DFT results

## Rb2K3CuAs2 (space group P63/mmc)
r2SCAN with spin–orbit coupling results
spin splitting ΔE$_{VB}$: 0.00 meV
spin-splitting parameter α of the valence band: 0.00 eV Å
spin splitting Δ$_{CB}$: 0.00 meV
spin-splitting strength α in the conduction band: 0.00 eV Å

## LaRb$_2$CsCl$_6$ (space group R3, no. 146)
r2SCAN with spin–orbit coupling results
spin splitting ΔE$_{VB}$: 29 meV
spin splitting Δ$_{CB}$: 4 meV

## Tl2CaMgBr6 (space group R-3)
r2SCAN with spin–orbit coupling results
spin splitting ΔE$_{VB}$: 0.00 meV
spin-splitting parameter α of the valence band: 0.00 eV Å
spin splitting Δ$_{CB}$: 0.00 meV
spin-splitting strength α in the conduction band: 0.00 eV Å

## Cd3AsI2Cl (space group Pm)
r2SCAN with spin–orbit coupling results
spin splitting ΔE$_{VB}$: 0.00 meV
spin-splitting parameter α of the valence band: 0.31 eV Å
spin splitting Δ$_{CB}$: 0.00 meV
spin-splitting strength α in the conduction band: 0.14 eV Å

## Ba2YGaS5 (space group Cmc21)
r2SCAN with spin–orbit coupling results
spin splitting ΔE$_{VB}$: 0.00 meV
spin splitting Δ$_{CB}$: 0.00 meV

## C2H9N5O7 (space group P-1)
r2SCAN with spin–orbit coupling results
spin splitting ΔE$_{VB}$: 0.00 meV
spin-splitting parameter α of the valence band: 0.00 eV Å
spin splitting Δ$_{CB}$: 0.00 meV
spin-splitting strength α in the conduction band: 0.00 eV Å

## BiAcOSe$_2$ (space group P4/nmm, no. 129)
r2SCAN with spin–orbit coupling results
spin splitting ΔE$_{VB}$: 0.00 meV
spin-splitting parameter α of the valence band: 0.00 eV Å
spin splitting Δ$_{CB}$: 0.00 meV
spin-splitting strength α in the conduction band: 0.00 eV Å

## C10H7N3O (space group P-1)
r2SCAN with spin–orbit coupling results
spin splitting ΔE$_{VB}$: 0.00 meV
spin-splitting parameter α of the valence band: 0.00 eV Å
spin splitting Δ$_{CB}$: 0.00 meV
spin-splitting strength α in the conduction band: 0.00 eV Å

## ZrAgCsSe$_2$S (space group P2$_1$/m, no. 11)
r2SCAN with spin–orbit coupling results
spin splitting ΔE$_{VB}$: 0.00 meV
spin-splitting parameter α of the valence band: 0.00 eV Å
spin splitting Δ$_{CB}$: 0.00 meV
spin-splitting strength α in the conduction band: 0.00 eV Å

## Ga$_2$KCsCl$_8$ (space group R-3, no. 148)
r2SCAN with spin–orbit coupling results
spin splitting ΔE$_{VB}$: 0.00 meV
spin-splitting parameter α of the valence band: 0.00 eV Å
spin splitting Δ$_{CB}$: 0.00 meV
spin-splitting strength α in the conduction band: 0.00 eV Å

## La$_4$Se$_5$S (space group Immm, no. 71)
r2SCAN with spin–orbit coupling results
spin splitting ΔE$_{VB}$: 0.00 meV
spin-splitting parameter α of the valence band: 0.00 eV Å
spin splitting Δ$_{CB}$: 0.00 meV
spin-splitting strength α in the conduction band: 0.00 eV Å

## Ga$_2$MgO$_4$ (space group Cm, no. 8)
r2SCAN with spin–orbit coupling results
spin splitting ΔE$_{VB}$: 2 meV
spin splitting Δ$_{CB}$: 0.00 meV

## Rh$_4$InLiO$_8$ (space group F-43m, no. 216)
r2SCAN with spin–orbit coupling results
spin splitting ΔE$_{VB}$: 3 meV
spin splitting Δ$_{CB}$: 0.00 meV

## NbBaCsSe$_4$ (space group P2$_1$/m, no. 11)
r2SCAN with spin–orbit coupling results
spin splitting ΔE$_{VB}$: 0.00 meV
spin-splitting parameter α of the valence band: 0.00 eV Å
spin splitting Δ$_{CB}$: 0.00 meV
spin-splitting strength α in the conduction band: 0.00 eV Å

## La$_2$Sr$_2$O$_5$ (space group Cmce, no. 64)
r2SCAN with spin–orbit coupling results
spin splitting ΔE$_{VB}$: 0.00 meV
spin-splitting parameter α of the valence band: 0.00 eV Å
spin splitting Δ$_{CB}$: 0.00 meV
spin-splitting strength α in the conduction band: 0.00 eV Å

## AlFrS$_2$ (space group C2/c, no. 15)
r2SCAN with spin–orbit coupling results
spin splitting ΔE$_{VB}$: 0.00 meV
spin-splitting parameter α of the valence band: 0.00 eV Å
spin splitting Δ$_{CB}$: 0.00 meV
spin-splitting strength α in the conduction band: 0.00 eV Å